Computed values

At the PBEsol+SOC level, the (110) surface of Cr4Al in I4/m (4.5 Å film) (remark: doubtful) shows a surface energy of 3.8 J/m^2.
At the vdW-DF-C09 level, the (100) surface plane of CoPt2Cu in I4/mmm, No. 139 (3.8 Å thick film) (remark: doubtful: it includes the strain energy of another functional's geometry) shows a surface energy of 2.7 J/m^2.
At the MACE-MPA-0 (machine-learned potential) level, the (110) surface plane of Cr5Al in P4/mmm, No. 123 (6.1 Å thick film) shows a surface energy of 2.5 J/m^2.
At the EAM (force field) level, the (100) surface plane of CoNiCu in P4/nmm, No. 129 (4.9 Å thick film) shows a surface energy of 2.0 J/m^2.
At the HISS level, the (100) surface plane of arsenopyrite-type FeAsSe (10.7 Å thick film) (remark: doubtful: it includes the strain energy of another functional's geometry) shows a surface energy of 1.1 J/m^2.
At the BEEF-vdW level, the (101) surface of BaAlGeF in P4/nmm (15.5 Å film) (remark: doubtful: it includes the strain energy of another functional's geometry) shows a surface energy of 0.7 J/m^2.
At the optB88-vdW level, the (101) surface plane of Hf3Ge2 in P4/mbm, No. 127 (6.5 Å thick film) (remark: doubtful: it includes the strain energy of another functional's geometry) shows a surface energy of 2.2 J/m^2.
At the DFT-PBEsol level, the (10-11) surface of hcp Al in P63/mmc (6.5 Å film) shows a surface energy of 1.0 J/m^2. Experiment gives Al (fcc, Fm-3m) a mean surface energy of 1.14 J/m².
At the DFT-r2SCAN level, the (11-20) surface plane of YSc2N in R-3m, No. 166 (8.1 Å thick film) shows a surface energy of 1.3 J/m^2.
At the rMS-RPBEl level, the (110) surface plane of SrTl in Pm-3m, No. 221 (17.0 Å thick film) (remark: doubtful: it includes the strain energy of another functional's geometry) shows a surface energy of 0.5 J/m^2.
At the DFT-r2SCAN level, the (11-20) surface plane of Na3LaCl6 in R-3, No. 148 (10.5 Å thick film) shows a surface energy of 0.3 J/m^2.
At the DFT-HSE06 level, the (100) surface plane of Sr2Pt4Si3 in I-4m2, No. 119 (8.3 Å thick film) (remark: doubtful: it includes the strain energy of another functional's geometry) shows a surface energy of 1.1 J/m^2.